Simulation summary

formula & symmetry & functional & density [g/cm³] & energy above competing phases [meV/atom] & cohesive energy [eV/atom] \\
\hline
LiCaP & P4/nmm & r2SCAN & 2.25 & 17 & 3.54 \\